Calculated properties

formula; symmetry; system; method; work function [eV]
Cr3Si-type Nb3Os(310) surface; -; -; DFT (r2SCAN); 4.06
W-Ru compound WRu2; I41/amd; (112) face; DFT (r2SCAN); 4.39
C15 CaPt2(311) surface; -; -; r²SCAN+rVV10; 3.81
CeTmRu; Pnma; (010) surface; DFT (r2SCAN); 3.13
NSi3Ta5(21-32) surface; P63/mcm; -; DFT (PBEsol); 4.28
ScNi3Ge2 (scandium nickel germanide); P63/mmc; (10-14) face, spin polarization neglected; DFT (r2SCAN); 4.37
Hf-Nb-Ga compound Hf3Nb2Ga3; P63/mcm; (10-12) face; DFT (r2SCAN); 4.25
Ta-Au compound Ta5Au; Cmmm; (151) face; DFT (r2SCAN); 4.33
La-Pd-Al compound La2Pd4Al3; Cmce; (041) face; DFT (PBEsol); 3.53
YTi2Ir2; I4/mmm; (105) surface; DFT (r2SCAN); 3.48
N4O2Zr9(11-20) surface; P-3c1; -; DFT (r2SCAN); 3.45
Pd4ZnSi (palladium zinc silicide); Pnma; (110) face; RPBE; 4.39
Y2Ir3Si5 (yttrium iridium silicide); Ibam; (101) face; DFT (r2SCAN); 4.27
La2InTe (lanthanum indium telluride); R-3m; (10-14) face; r²SCAN+rVV10; 2.68
Zr-Ti-Al compound ZrTiAl; P63/mmc; (10-12) face; DFT (r2SCAN); 3.90
Hf-V-W compound HfVW; Imma; (121) face; DFT (r2SCAN); 3.88
Ta-Nb compound TaNb7; I4/mmm; (112) face; DFT (r2SCAN); 3.93
Sc3Se (scandium selenide); Pnma; (031) face; DFT (r2SCAN); 3.45
Sc4N; C2/c; (110) surface; r²SCAN+rVV10; 3.32
La-Pt compound LaPt5; P6/mmm; (11-22) face; DFT (r2SCAN); 4.55
Ba-Sr-Bi compound BaSrBi3; Pnna; (210) face; r²SCAN+rVV10; 3.22
Nb-Mo compound NbMo; Cmmm; (131) face; DFT (r2SCAN); 3.86
Sm-Rh-Bi compound SmRhBi; Pnma; (010) face; r²SCAN+rVV10; 3.88
Ba3Cu4Sb4 (barium copper antimonide); Immm; (110) face; DFT (r2SCAN); 3.36
AsGeW(20-1) surface; C2/m; -; DFT (r2SCAN); 4.76
Sc-Ni-In compound Sc3Ni2In3; P-62m; (10-10) face, spin polarization neglected; DFT (r2SCAN); 4.03
Ti5Te; C2/m; (001) surface; DFT (r2SCAN); 3.73
Ta3Nb2Ge4; P21/c; (30-2) surface; DFT (r2SCAN); 4.38
B2La3N3Rh2(110) surface; I4/mmm; -; DFT (r2SCAN); 2.46
Y8FeNi7Bi8; F-43m; (100) surface; DFT (r2SCAN); 3.41
C15 Ir2La(111) surface; -; -; DFT (r2SCAN); 2.83
NdCu2Ge2 (neodymium copper germanide); I4/mmm; (103) face; DFT (r2SCAN); 4.02